| Formula | Symmetry | System | Method | Ordering energy by a learned potential [meV per atom] |
|---|---|---|---|---|
| Zr5FeSn2 | I4/mcm | pair: Fe Sn | a learned potential, in random cells that it relaxed and DFT didn't | 65 |
| hexagonal Sc3Ir3SnP2 | P-62m | pair: P Sn | a learned potential, in random cells that it relaxed and DFT didn't | 61 |
| tetragonal Ru3Rh3Ge8 | I-4 | pair: Rh Ru | a learned potential, in random cells that it relaxed and DFT didn't | 0.0 |
| Li2PtGe | F-43m | pair: Ge Pt | a learned potential, in random cells that it relaxed and DFT didn't | 123 |